Calculated properties

| Crystal | Space group | Case | Theory | Ionization potential (IP) [eV] |
|---|---|---|---|---|
| (11-20)-oriented TiSiC2 surface | R3m, No. 160 | 9.5 Å film | PBEsol | 4.29 |
| (100)-oriented ordered Cd0.8Hg0.2Te surface | I-4, No. 82 | 5.1 Å film | PBEsol | 5.31 |
| (001)-oriented CdSb surface | Pbca, No. 61 | 8.5 Å film | LDA | 4.75 |
| InGaN2 | P3m1 | (11-20) surface, 8.4 Å film | HSE06@PBE | 6.14 |